Simulation summary

According to HSE06 on r²SCAN geometries, an O atom (bonded to 2 In and 2 Ga; 2.58 Å from the defect) at interstitial H (charge -1; as a hydroxyl; nearest metals Ga at 2.4 Å, In at 2.4 Å, Ga at 2.4 Å, In at 2.7 Å and Ga at 2.7 Å) in amorphous In-Ga oxide (In:Ga = 2:1) (remark: such values missed their lab check; a learned potential made the glass; the structure isn't a minimum in HSE06; metals trap two of the electrons, and in HSE06 such forms are almost never as stable as charge +1) has a C_Q(¹⁷O) of -3.43 MHz.